K<sub>3</sub>Hg<sub>4</sub>F<sub>12</sub> (Im-3) / r²SCAN / volume-specific absorption cross-section σ<sub>abs</sub>/V of a small sphere in H₂O (400–700 nm): 1.6 μm²/μm³ / volume-specific absorption cross-section σ<sub>abs</sub>/V of a small sphere in H₂O (700–1350 nm): 3.8 μm²/μm³
C13H8Cl4N2 (P-1) / r2SCAN+rVV10 / hole effective mass at 11 degrees from the crystallographic c direction: 1.7 m0 / hole mass m<sub>h</sub> at 13 degrees from [1−10]: 7.0 m0 / hole mass m<sub>h</sub> at 21 degrees from [110]: 44 m0
Ca<sub>3</sub>Pt<sub>2</sub>Si<sub>4</sub> (C2/m) / r²SCAN / density of states at the Fermi level with spin-orbit coupling: 0.26 per eV per atom / cohesion energy calculated with SO coupling: 4.81 eV per atom
Ti<sub>2</sub>Ta<sub>2</sub>Nb<sub>3</sub> (C2/m) / r²SCAN / volume-specific absorption cross-section σ<sub>abs</sub>/V of a small sphere in H₂O (400–700 nm): 16 μm²/μm³ / volume-specific absorption cross-section σ<sub>abs</sub>/V of a small sphere in H₂O (700–1350 nm): 3.3 μm²/μm³